We ran DD-PBE0 on HSE06 geometries on Os on Al's site in wurtzite AlN [P63mc] (charge -2, spin 3/2, about C3v symmetry, nucleus: Al with 4 N at 1.83 to 1.92 Å, 3.09 Å from the atom with the most spin, mean of 6 alike) and found that its e²qQ/h of ²⁷Al is -6.73 MHz and its Voronoi atomic spin population ρ is 0.033 electrons.

We ran r²SCAN on HSE06 geometries on tantalum on the aluminum site (TaAl) in α-aluminum oxide [R-3c, rhombohedral] (charge -3, spin 1/2, about C1 symmetry, nucleus: Al with 5 O at 1.82 to 2.10 Å, 2.52 Å from the atom with the most spin) (remark: this charge is never the stable one) and found that its e²qQ/h of ²⁷Al is -9.28 MHz and its Voronoi atomic spin population ρ is 0.040 electrons.